Task: estimate the SevenNet-l3i5 (machine-learned potential) result for Li3 Nb1 O4 [No. 31].
Answer: bulk modulus 58 GPa

Task: estimate the rVV10 result for Hf2VSnS8 [P2/m].
Answer: bulk modulus 38 GPa

Task: estimate the GGA-PBEsol result for Bi1 Ca1 Cu1 [No. 129].
Answer: bulk modulus 50 GPa

Q: What does MACE-MPA-0 (machine-learned potential) give for La3 Sn2 Zn2 [No. 71]?
A: The bulk modulus is 51 GPa.

Q: What does PET-OMat-S (machine-learned potential) give for Ni1 O2 Sb1 [No. 20]?
A: The bulk modulus is 65 GPa.

Task: estimate the GGA-PBEsol result for As3 Cs2 P1 Ru4 [No. 38].
Answer: bulk modulus 38 GPa

Q: What does PET-MAD-S 1.6 (machine-learned potential) give for Mo1 N2 Na4 O1 S1 [No. 1]?
A: The bulk modulus is 36 GPa.

Task: estimate the PET-OMAD-S (machine-learned potential) result for Ti4NbCN4 [I4/mmm].
Answer: bulk modulus 262 GPa